First-principles data

* CaCdSn₆S₈ in P-42m: MACE-MPA-0 (machine-learned potential) energy of formation -0.5 eV per atom